Simulation summary

formula; case; functional; remark; result
InGaZnO4 (amorphous, low density, 5.24 g/cm³); "O atom (bonded to 3 In; 3.05 Å from the defect) at interstitial H (charge -1; as H on metal; nearest metals In at 1.7 Å, Ga at 2.7 Å, Zn at 3.0 Å, Zn at 3.3 Å and Ga at 3.5 Å)"; HSE06 on r²SCAN geometries; "such values missed their lab check; a learned potential made the glass; usually not the lowest form at this charge"; ¹⁷O quadrupole coupling C_Q (eQV_zz/h) 4.60 MHz
Co substituting for Si at the coincidence interface of Si-terminated CoSi2(111) with N-terminated wurtzite AlN(000-1); substituting for Si 2.9 Å from the interface plane, one antisite atom per 1.10 nm², matched at 9:13 surface cells, rotated by 13.9°, AlN strained by 0.7% and 0.7%; DFT-r2SCAN; "not checked against measurements; an idealized interface, with no sites tried inside the AlN; the antisite atom relaxes over 1 Å off that site"; E_seg relative to a substitutional site in bulk CoSi2 (negative if bound) -0.86 eV
single W adatom on the Ir(111) surface; -; DFT-PBEsol; the same calculation in r2SCAN+rVV10 missed its lab check on metal adatoms; adatom binding energy relative to the free atom (negative = bound) -7.414 eV
beta-SiC; complex formed by a substitutional B impurity at the Si site and a substitutional B impurity at the C site, lowest-energy configuration for each charge state; DFT-HSE06; not checked against measurements; "E(0/1-) - E_VBM 1.52 eV; linear pressure coefficient of ε(0/-1) − E_VBM -7 meV/GPa; linear pressure coefficient of E_CBM − ε(0/-1) 4 meV/GPa"
NH2/NH-terminated amorphous Si3N4 (4.3 NH2/nm², 4.3 NH/nm²); "reaction [C4H8O]* + Mo(PhEt)2 → [C4H8O]Mo(PhEt)* + PhEt (Mo(PhEt)2 = bis(ethylbenzene)molybdenum) at a full inhibitor layer of butanal (bound by butanal → C4H8O*; 0.9 per nm²), surface cell area 1.16 nm²"; ωB97M-V//r²SCAN+rVV10; "not checked against measurements; from a constrained structure, not a true saddle; its edge-sharing tetrahedra may be unusually reactive; one patch of a glass that a learned potential made; the slab has a lower form"; ETS − E(separated reactants) 1.12 eV
gas-phase reaction Hf(MeCp)2Me(OMe) + NH3 → Hf(MeCp)2Me(NH2) + MeOH; -; ωB97M-V//PBE0-D3(BJ); not checked against measurements; "molar enthalpy of reaction, Δ_rH_m, at 298 K 62.0 kJ mol⁻¹; ΔG (298 K, 1 bar) 59 kJ mol⁻¹; ΔG (500 K, 1 bar) 55 kJ mol⁻¹; ΔG (700 K, 1 bar) 50 kJ mol⁻¹"
Ce:ZrO2 (monoclinic P21/c, 12.5% cation substitution, dopants clustered on adjacent sites); fully relaxed Zr28Ce4O64 supercell; HSE06 on r²SCAN+rVV10 geometries; not checked against measurements; calculated bandgap (counting any defect levels) 3.97 eV
atomic O adsorbed on α-cristobalite SiO2(101) with 4.9 single silanols per nm²; coverage 0.61 per nm², reacted: O2H (with OH from the surface, on Si); r²SCAN+rVV10; "this method missed its lab check; other products may be lower"; energy of reactive adsorption from the gas phase, negative for exothermic adsorption -1.86 eV